compound, symmetry, theory, result
LiCa2NiN2, Pmmm, r2SCAN+rVV10, density 3.21 g/cm³; energy above competing phases -1 meV/atom; cohesive energy 4.23 eV/atom; states at Fermi level 0.20 per eV per atom
tetragonal Cu2NaS2, P4_2/m, r2SCAN+rVV10, energy above competing phases 91 meV/atom; states at Fermi level 0.32 per eV per atom
trigonal GaHSiSr, P3m1, r2SCAN+rVV10, net magnetic moment 0.00 μB/atom
hexagonal CaMgTl, P-62m, DFT (r2SCAN), density 5.46 g/cm³; energy above competing phases 9 meV/atom; cohesive energy 2.33 eV/atom; states at Fermi level 0.54 per eV per atom